Calculated properties

orthorhombic ordered TiTa0.5Nb0.5Al6 (Pmmm, orthorhombic), [100] axis strained by +2%, remaining dimensions unchanged / r2SCAN / mean distance to the nearest neighbour 2.730 Å / shortest distance from Al to its first shell of neighbours 2.728 Å / longest distance from Al to its first shell of neighbours 2.908 Å
BiSbTe3, 2D form / PBEsol / mean distance to the nearest neighbour 3.034 Å / height between the outermost atoms 7.422 Å / lattice constant a 4.281 Å / mean distance from the Te site to its first shell of neighbours 3.093 Å
Janus SnSSe (P3m1, trigonal), under biaxial strain of +1.5% in the (0001) plane, other dimensions fixed / PBE+D3(BJ) / mean distance to the nearest neighbour 2.661 Å / shortest distance from Se to its first shell of neighbours 2.716 Å / longest distance from Se to its first shell of neighbours 2.716 Å
orthorhombic WVO5 (Pmm2, orthorhombic), under biaxial strain of +4.5% in the (001) plane, other dimensions fixed / PBE / mean distance to the nearest neighbour 1.860 Å / shortest distance from V to its first shell of neighbours 1.647 Å / longest distance from V to its first shell of neighbours 1.818 Å
orthorhombic ordered Nb0.75Ta0.25O2 (C222, orthorhombic), under biaxial strain of +2% in the (100) plane, other dimensions fixed / r2SCAN / mean distance to the nearest neighbour 1.996 Å / shortest distance from Nb to its first shell of neighbours 1.959 Å / longest distance from Nb to its first shell of neighbours 2.256 Å
rhombohedral ordered Cd0.5Zn0.5O (R3m, rhombohedral), shear strain of +2.25% between the [11-20] and [0001] directions / PBEsol / mean distance to the nearest neighbour 2.017 Å / shortest distance from Zn to its first shell of neighbours 1.937 Å / longest distance from Zn to its first shell of neighbours 2.033 Å
Ti3Se5S, 2D form, under an in-plane biaxial strain of +1% / PBE / mean distance to the nearest neighbour 2.507 Å / height between the outermost atoms 3.092 Å / shortest distance from Ti to its first shell of neighbours 2.425 Å / longest distance from Ti to its first shell of neighbours 2.588 Å
Zr3AlC2 (P63/mmc), on the lattice of Ti3AlC2 / r2SCAN / mean distance to the nearest neighbour 2.259 Å / mean distance from the Zr site to its first shell of neighbours 2.188 Å
tetragonal NbZrPb2O6 (P4/mmm, tetragonal), [110] axis strained by +3%, remaining dimensions unchanged / PBEsol / mean distance to the nearest neighbour 2.213 Å / shortest distance from Nb to its first shell of neighbours 1.983 Å / longest distance from Nb to its first shell of neighbours 2.078 Å
orthorhombic ordered W0.5Mo0.5N (Pmma, orthorhombic), [010] axis strained by +3%, remaining dimensions unchanged / r2SCAN / mean distance to the nearest neighbour 2.189 Å / shortest distance from Mo to its first shell of neighbours 2.212 Å / longest distance from Mo to its first shell of neighbours 2.214 Å
LuAuGe (P63mc), +1% uniaxial strain along [0001], other dimensions held / PBE / mean distance to the nearest neighbour 2.755 Å / shortest distance from Lu to its first shell of neighbours 2.952 Å / longest distance from Lu to its first shell of neighbours 3.621 Å
rhombohedral AlInScYO6 (R3, rhombohedral), [1-100] axis strained by +3%, remaining dimensions unchanged / PBE / mean distance to the nearest neighbour 2.041 Å / shortest distance from O to its first shell of neighbours 1.964 Å / longest distance from O to its first shell of neighbours 2.438 Å
cubic Ir2Ca (Fd-3m, cubic), lattice fixed to that of SrIr2 / PBEsol / mean distance to the nearest neighbour 2.859 Å / mean distance from the Ca site to its 16 nearest neighbours 3.206 Å
ReVS4, 2D form, under an in-plane biaxial strain of -1% / r2SCAN / mean distance to the nearest neighbour 2.338 Å / height between the outermost atoms 3.057 Å / shortest distance from V to its first shell of neighbours 2.330 Å / longest distance from V to its first shell of neighbours 2.339 Å
orthorhombic ReVMo2S8 (Pmm2, orthorhombic), under biaxial strain of +2.4% in the (010) plane, other dimensions fixed / r2SCAN+D3(BJ) / mean distance to the nearest neighbour 2.383 Å / shortest distance from Mo to its first shell of neighbours 2.402 Å / longest distance from Mo to its first shell of neighbours 2.428 Å
tetragonal ordered SrHf0.5Ti0.5O3 (P4/m, tetragonal), [001] axis strained by -1.5%, remaining dimensions unchanged / PBEsol / mean distance to the nearest neighbour 2.092 Å / shortest distance from Sr to its first shell of neighbours 2.599 Å / longest distance from Sr to its first shell of neighbours 3.042 Å
tetragonal gallium antimonide (GaSb) (I-4m2, tetragonal), [110] axis strained by -2.25%, remaining dimensions unchanged / PBEsol / mean distance to the nearest neighbour 2.805 Å / shortest distance from Sb to its first shell of neighbours 2.805 Å / longest distance from Sb to its first shell of neighbours 3.069 Å
2H-tungsten diselenide, under biaxial strain of -2.25% in the (0001) plane, other dimensions fixed / PBE+D3(BJ) / mean distance to the nearest neighbour 2.522 Å / shortest distance from Se to its first shell of neighbours 2.522 Å / longest distance from Se to its first shell of neighbours 2.522 Å
hexagonal CrNbSi (P-62m, hexagonal), lattice fixed to that of NbCrGe / PBEsol / mean distance to the nearest neighbour 2.496 Å / mean distance from the Si site to its 9 nearest neighbours 2.560 Å
rhombohedral Zr4CaO8 (R-3m, rhombohedral), lattice fixed to that of CaTi4O8 / PBEsol / mean distance to the nearest neighbour 2.091 Å / mean distance from the Zr site to its 6 nearest neighbours 2.085 Å
tetragonal CrWO4 (P-42_1m, tetragonal), under biaxial strain of +3% in the (110) plane, other dimensions fixed / PBEsol / mean distance to the nearest neighbour 1.942 Å / shortest distance from O to its first shell of neighbours 1.905 Å / longest distance from O to its first shell of neighbours 2.120 Å
rhombohedral ordered In1.5Al0.5O3 (R3, rhombohedral), under biaxial strain of +1.5% in the (11-20) plane, other dimensions fixed / r2SCAN / mean distance to the nearest neighbour 2.012 Å / shortest distance from In to its first shell of neighbours 2.120 Å / longest distance from In to its first shell of neighbours 2.321 Å
24R-silicon carbide, under biaxial strain of +3.6% in the (0001) plane, other dimensions fixed / LDA / mean distance to the nearest neighbour 1.897 Å / shortest distance from C to its first shell of neighbours 1.895 Å / longest distance from C to its first shell of neighbours 1.935 Å
PtAgPb (Imma), +2.25% shear strain between [010] and [100] / LDA / mean distance to the nearest neighbour 2.794 Å / shortest distance from Pb to its first shell of neighbours 3.004 Å / longest distance from Pb to its first shell of neighbours 3.452 Å